At the r2SCAN meta-GGA level, one hydrogen atom introduced into the amorphous Ti42C17N41 structure (in one cell, at the highest saddle of the easiest endless path, with nearby atoms C 1.43, C 1.52, Ti 1.87, Ti 1.95 Å away) (remark: a learned potential made the glass) shows a partial charge on hydrogen from Bader analysis of 0.01 e, a H partial volume (approx.) of 5.1 Å³ and a largest displacement of any host atom (here Ti) of 0.45 Å.